First-principles data

According to r²SCAN+rVV10//rev-vdW-DF2, the conversion of surface-bound (CH₃)₂NNH₂ to surface-bound CH₃N(CH₂)NH₂ and one H adatom on Rh(111) with acac preadsorbed at an areal density of 1.9 nm⁻² (1.57 nm² cell, acac: acetylacetonate) (remark: the same calculation in rev-vdW-DF2 missed its lab check on clean surfaces' barriers; the barrier may be too high, as the path starts above the reactants' lowest state; the slab's lower magnetic state isn't used; the clean surface's cell may differ in width) has a ΔETS relative to the clean surface (gas-phase reference for both) of 0.13 eV.